Crystal; Symmetry; Case; Method; Remark; Result
monoclinic hafnium oxide; -; carbon substituting for oxygen adjacent to carbon substituting for oxygen, energetically preferred configuration in each charge state; HSE06; "the supercell may bias an open shell's anisotropy; its two charges lie on unlike sites or axes; a charge isn't stable at this strain; not checked against measurements"; transition level above the valence band top at a hydrostatic volume change of +1.5% (+1/0) 3.572 eV
zinc-blende GaAs; F-43m; As on Ga's site next to O on As's site, in its lowest form at each charge; HSE06; a charge isn't stable at this strain; "transition level above the valence band top at a hydrostatic volume change of +1.5% (+1/-1) 1.214 eV; transition level above the valence band top at +2% biaxial strain in the (001) plane in the most favourable orientation (+1/-1) 1.008 eV"
anatase (titanium dioxide); -; manganese substituting for titanium, energetically preferred configuration in each charge state; HSE06; "an unsure charge correction; the supercell may bias an open shell's anisotropy; a doubtful electronic state; not checked against measurements"; "transition level above the valence band top at a hydrostatic volume change of +1.5% (0/-1) 2.275 eV; transition level above the valence band top at +2% biaxial strain in the (001) plane (0/-1) 2.087 eV; transition level above the valence band top at +1% strain under uniaxial stress along [100] (0/-1) 2.301 eV"
c-silicon; -; interstitial cobalt, energetically preferred configuration in each charge state; HSE06; the spin is unsure; transition level above the valence band top at a hydrostatic volume change of +1.5% (+1/0) 1.090 eV